First-principles data

LDA run on cubic cobalt monogermanide, P = 20 GPa finished: volume = 10.6 Å³ per atom
GGA-PBEsol run on κ-Fe3AlC (Pm-3m) finished: lattice constant a = 3.727 Å, density = 6.625 g/cm³, mean distance to the nearest neighbour = 2.018 Å [expt.: a = 3.758 Å (CaTiO3 type)]
SCAN run on cubic CsGeBr3 (Pm-3m) finished: hole mass (harmonic mean over directions) = 0.060 m_e
r²SCAN run on NbTiMoN3 (Amm2), +0.8% biaxial strain in the (001) plane finished: lattice constant a = 2.828 Å, lattice constant b = 2.933 Å, lattice constant c = 14.93 Å, density = 7.477 g/cm³, mean distance to the nearest neighbour = 2.175 Å, shortest distance from Nb to its first shell of neighbours = 2.186 Å